Formula & Space group & System & Functional & Result & experimental value \\
\hline
Cu$_7$Sb & P2$_1$/m & (100) slab & DFT (r2SCAN) & work function φ 4.62 eV & - \\
C$_2$Sm$_2$Te & C2/c & - & hybrid DFT (HSE06) & theoretical density 7.04 g cm⁻³; E$_{hull}$ (compound itself excluded from the hull) -43 meV atom⁻¹ & - \\
Hg2Cd2ZnSe5 & I-4m2 & - & hybrid DFT (HSE06) & theoretical E$_g$ 0.78 eV & - \\
GaTi15O32 & P-4m2 & - & DFT (PBEsol) & rigidity modulus 55 GPa; Young's modulus 150 GPa & - \\
L21 AlCo$_2$Fe & - & - & DFT (r2SCAN) & bulk modulus B 204 GPa & - \\
Ge$_3$P$_4$ & P$\bar{4}$3m & - & DFT (r2SCAN) & rigidity modulus 48 GPa; Young's modulus 116 GPa & - \\
Hf$_2$MoPd & Fm$\bar{3}$m & - & DFT (r2SCAN) & theoretical E$_g$ 0.00 eV & - \\
spinel CuRh2S4 & Fd-3m & - & DFT (r2SCAN) & theoretical E$_g$ 0.00 eV & band gap 0 eV (a metal, no gap) \\
PrNbO4 & C2/c & - & r²SCAN (on a learned potential's structures, which DFT didn't relax again where its forces were small, with any size correction from that potential's own relaxations) & diffusion barrier of interstitial copper along the most favourable path 0.541 eV & - \\
C$_3$Cr$_2$Ti$_2$ & R$\bar{3}$m & (0001) slab, spin-restricted & DFT (r2SCAN) & work function φ 4.31 eV & - \\
CHf$_6$ & P$\bar{3}$1m & (0001) slab & DFT (r2SCAN) & work function φ 4.44 eV & - \\
CdSb-type AsZn & - & - & DFT (r2SCAN) & r2SCAN-calculated ε$_{inf}$ 16.37 & - \\
YUPt6 & P4/mmm & - & DFT (r2SCAN) & E$_{form}$ -0.99 eV per atom & - \\
BiHfKO$_6$Sr & F$\bar{4}$3m & - & DFT (r2SCAN) & theoretical density 7.17 g cm⁻³; E$_{hull}$ (compound itself excluded from the hull) 22 meV atom⁻¹; E$_{coh}$ 5.28 eV per atom & - \\
Au$_3$Pd$_2$Sr$_3$ & Cmcm & - & DFT (r2SCAN) & cell volume per atom 25.9 Å3/atom & - \\
WC-type BOs & - & - & DFT (r2SCAN) & net magnetization 0.00 μB per atom & - \\
Ba16YAg8Sc7O32 & I4/mmm & (001) surface & DFT (r2SCAN) & surface energy γ 1.12 J m⁻² & - \\
Cs2SiS3 & C2/m & - & DFT (r2SCAN) & theoretical density 3.20 g cm⁻³; E$_{hull}$ (compound itself excluded from the hull) -45 meV atom⁻¹; E$_{coh}$ 3.82 eV per atom & - \\
Ba$_2$O$_5$Ti$_2$ & P4/mmm & (001) slab & DFT (r2SCAN) & work function φ 2.04 eV & - \\
Ga$_2$SbSc$_5$ & I4/mcm & - & DFT (r2SCAN) & theoretical density 4.70 g cm⁻³; E$_{hull}$ (compound itself excluded from the hull) 9 meV atom⁻¹; E$_{coh}$ 4.28 eV per atom; DOS(E$_F$) 0.83 per eV per atom & - \\
Cu$_2$La & P6/mmm & - & DFT (r2SCAN) & theoretical density 7.13 g cm⁻³; E$_{coh}$ 4.10 eV per atom; DOS(E$_F$) 0.578 per eV per atom & - \\
ScCoSi & Pnma & - & DFT (PBEsol) & rigidity modulus 84 GPa; Young's modulus 212 GPa & - \\
GeSTe & P2$_1$/c & - & r²SCAN+rVV10 & E$_{form}$ -0.21 eV per atom & - \\
MgAl2GeN4 & I-42m & - & DFT (r2SCAN) & bulk modulus B 189 GPa & - \\
O$_{12}$Ru$_2$Y$_5$ & C2/m & - & HSE06, on the structure from r²SCAN, of the electrons alone, at long wavelengths & double refraction 0.695; optical refractive index 2.297 & - \\
Al$_3$Mn$_4$V$_2$ & P$\bar{3}$m1 & - & DFT (r2SCAN) & bulk modulus B 103 GPa & - \\
scheelite-type BaMoO$_4$ & - & - & the study of doping limits (r²SCAN, against HSE06's band edges) & n-type doping limit below the CBM 0.13 eV & - \\
PS$_4$Y$_5$ & I4/m & - & r²SCAN+rVV10 & specific surface energy of the easiest face in its most favourable termination 0.91 J m⁻²; work function ϕ of the energetically favoured termination of the easiest-to-form crystal face 2.36 eV & - \\
BaBiCs & Pnma & - & r²SCAN+rVV10 & net magnetization 0.00 μB per atom & - \\
ordered Hf$_{0.5}$Zr$_{0.5}$Tc & Fm$\bar{3}$m, No. 225 & (310) surface & r²SCAN+rVV10 & surface energy γ 2.97 J m⁻² & - \\
AsMnNi$_6$ & P4/mmm & - & DFT (r2SCAN) & rigidity modulus 88 GPa; Young's modulus 229 GPa & - \\
cubic F$_6$K$_2$Mn & - & - & r²SCAN+U & cell volume per atom 14.9 Å3/atom & - \\